reaction Ru(EtCp)(dmpd)* → Ru(cyclo[C(CH2CH3)CCHCHCH])(dmpd)* + H* on Ru(10-15), dmpd: 2,4-dimethylpentadienyl by optB88-vdW//rev-vdW-DF2 (remark: this method puts whole depositions too far uphill) => reaction energy for separately adsorbed reactants and products -1.35 eV